First-principles data

freestanding HfO2 membrane with (-111) faces and 5 cation layers, derived from the monoclinic P21/c polymorph, biaxial strain ε = +3%, bare surfaces; r2SCAN+rVV10 (remark: this method missed its lab check); change from the bulk in the spacing between cation layers 1 and 2 (counted from the surface, mean of both faces) 0.3 %; change from the bulk in the spacing between cation layers 2 and 3 (counted from the surface, mean of both faces) -0.1 %
unsupported (101) nanosheet comprising 8 cationic layers of orthorhombic Pca21-ZrO2, polar c axis, 2 O replaced with F (2 F per O) on each face of a 37 Å² surface cell; r2SCAN+rVV10 (remark: not checked against measurements; it may have no barrier to the lower form; only metastable); change from the bulk in the spacing between cation layers 1 and 2 (counted from the polarization's positive face) -17.0 %; change from the bulk in the spacing between cation layers 2 and 3 (counted from the polarization's positive face) 12.5 %; change from the bulk in the spacing between cation layers 3 and 4 (counted from the polarization's positive face) -3.0 %; change from the bulk in the spacing between cation layers 4 and 5 (counted from the polarization's positive face) 2.3 %; change from the bulk in the spacing between cation layers 5 and 6 (counted from the polarization's positive face) -0.3 %; change from the bulk in the spacing between cation layers 6 and 7 (counted from the polarization's positive face) 2.4 %
freestanding Hf0.5Zr0.5O2 membrane with (111) faces and 3 cation layers, derived from the monoclinic P21/c polymorph, alternating planes of hafnium and zirconium, lateral lattice allowed to relax, areas as originally cut, pristine surfaces; r2SCAN+rVV10 (remark: this method missed its lab check); change from the bulk in the spacing between cation layers 1 and 2 (counted from the surface, mean of both faces) 1.6 %